Formula, Space group, Case, Method, Result
Be2K2AsSb, P-6m2, -, DFT (PBEsol), elastic Debye temperature 324.9 K
TiW3, P2/m, +1.5% uniaxial strain along [001], PET-MAD-S 1.6 (machine-learned potential), volume 16.1 Å³ per atom